Calculated properties

Q: What does r2SCAN+rVV10 give for BaBiCuTe$_3$ in P2$_1$/m?
A: The mean electron mass is 0.30 electron masses.